DFT results

We ran HISS+SOC on Cd3PbS2Te2 [R3m] and found that its calculated direct gap Eg,dir is 0.990 eV and its mh* (harmonic average over directions) is 0.310 m₀.